tetragonal Ge2SnTiO6 (space group No. 123) by DFT-PBEsol -> ρ 5.579 g/cm³, mean nearest-neighbour distance 2.084 angstrom, a-axis lattice constant 3.941 angstrom, cell length c 7.817 angstrom, mean distance between the germanium site and the 12 closest atoms 2.780 angstrom